TeMoO6 [#123] by PET-OMAD-S (machine-learned potential) => lowest q = 0 optical phonon frequency ν_opt (minus sign if imaginary) -375.1 cm⁻¹
Ge3Si5 [#38], -2.4% uniaxial deformation along [010], cell otherwise fixed by LDA => lowest q = 0 optical phonon frequency ν_opt (minus sign if imaginary) 70.16 cm⁻¹
B8P3As2Sb3 [#156] by PET-MAD-S 1.6 (machine-learned potential) => lowest q = 0 optical phonon frequency ν_opt (minus sign if imaginary) 54.12 cm⁻¹
KLiGe2 [#44] by PET-MAD-S 1.6 (machine-learned potential) (remark: doubtful: it relaxed to a cell whose proportions differ from the given one's by over 8%) => lowest q = 0 optical phonon frequency ν_opt (minus sign if imaginary) 50.77 cm⁻¹
Sb2Se2Te, sheet by PBE => lowest q = 0 optical phonon frequency ν_opt (minus sign if imaginary) 43.75 cm⁻¹
LiCNi3 [#221] by PBE => lowest q = 0 optical phonon frequency ν_opt (minus sign if imaginary) 137.4 cm⁻¹
B19 TiPd [Pmma], +4.5% uniaxial strain along [010], other dimensions held by PBE => lowest q = 0 optical phonon frequency ν_opt (minus sign if imaginary) 73.54 cm⁻¹
Pb4MgSe3Te2 [#160] by GFN1-xTB (tight binding) => lowest q = 0 optical phonon frequency ν_opt (minus sign if imaginary) 39.96 cm⁻¹
InB3P4 [P-43m] by PET-OMAD-S (machine-learned potential) => lowest q = 0 optical phonon frequency ν_opt (minus sign if imaginary) 129.5 cm⁻¹
Sn2ZnO3 [Cmm2] by SevenNet-l3i5+D3(BJ) (machine-learned potential) => lowest q = 0 optical phonon frequency ν_opt (minus sign if imaginary) 48.86 cm⁻¹
GeSiC2 [#187], (0001) in-plane biaxial strain of +1.5% by PBE+D3(BJ) => lowest q = 0 optical phonon frequency ν_opt (minus sign if imaginary) 41.82 cm⁻¹, average high-frequency dielectric constant 9.591
Al2SeS, ultrathin sheet by LDA => lowest q = 0 optical phonon frequency ν_opt (minus sign if imaginary) 70.45 cm⁻¹
cubic double perovskite strontium gallium tantalate by PET-OMat-S (machine-learned potential) => lowest q = 0 optical phonon frequency ν_opt (minus sign if imaginary) -102.5 cm⁻¹
Li6NiPb2 [#189] by MACE-MPA-0 (machine-learned potential) => lowest q = 0 optical phonon frequency ν_opt (minus sign if imaginary) 21.72 cm⁻¹
NaKNb2O6 [#146] by SevenNet-l3i5 (machine-learned potential) => lowest q = 0 optical phonon frequency ν_opt (minus sign if imaginary) 23.93 cm⁻¹
Sr2TiMnO6 [#123] by PET-OMat-S (machine-learned potential) (remark: not the ground state) => lowest q = 0 optical phonon frequency ν_opt (minus sign if imaginary) -37.26 cm⁻¹
B2 YRh [#221], ε_[001] = -1.5%, uniaxial by LDA => lowest q = 0 optical phonon frequency ν_opt (minus sign if imaginary) 149.9 cm⁻¹
Ga3PAs2 [#44], ε_[001] = -2.25%, uniaxial by r²SCAN => lowest q = 0 optical phonon frequency ν_opt (minus sign if imaginary) 84.09 cm⁻¹
HfZrTi2O8 [#82] by PBE => lowest q = 0 optical phonon frequency ν_opt (minus sign if imaginary) 128.8 cm⁻¹, average high-frequency dielectric constant 5.891
rutile TiO2 [P42/mnm], -1% biaxial strain in the (001) plane by revPBE => lowest q = 0 optical phonon frequency ν_opt (minus sign if imaginary) -125.3 cm⁻¹, average high-frequency dielectric constant 7.881, direction-averaged n(0) 2.807 [lab value: unstrained TiO2 (rutile, P42/mnm): electronic permittivity 7.37 (weighted mean over directions), refractive index 2.7 (pigment)]
Mg2Pb [Fm-3m], -1% uniaxial strain along [110] by PBE => lowest q = 0 optical phonon frequency ν_opt (minus sign if imaginary) 160.3 cm⁻¹
alpha-molybdenum diboride [#191] by PET-OMAD-S (machine-learned potential) => lowest q = 0 optical phonon frequency ν_opt (minus sign if imaginary) 303.7 cm⁻¹
berndtite (tin disulfide) [#164] by r2SCAN+D3(BJ)-ATM => lowest q = 0 optical phonon frequency ν_opt (minus sign if imaginary) 208.6 cm⁻¹
Ge2SSe, ultrathin sheet, +2% in-plane biaxial strain by PET-OMat-S (machine-learned potential) (remark: doubtful: it relaxed to a cell whose proportions differ from the given one's by over 8%) => lowest q = 0 optical phonon frequency ν_opt (minus sign if imaginary) 74.81 cm⁻¹